Computed values

Within HSE06, NaTa(BO3)2 [P-31c] is found to have a calculated direct band gap of 5.82 eV and a calculated energy gap including spin-orbit interaction of 5.53 eV.